Calculated properties

[G₀W₀@r2SCAN + r2SCAN relaxation energies] zircon (ZrSiO4), P interstitial (remark: a lower state may be missing; the host's gap may be too narrow; not converged with the cell's size; not checked against measurements): charge-state transition level (+1/-1) referenced to the VBM = 4.33 eV, charge-state transition level (-1/-3) referenced to the VBM = 5.58 eV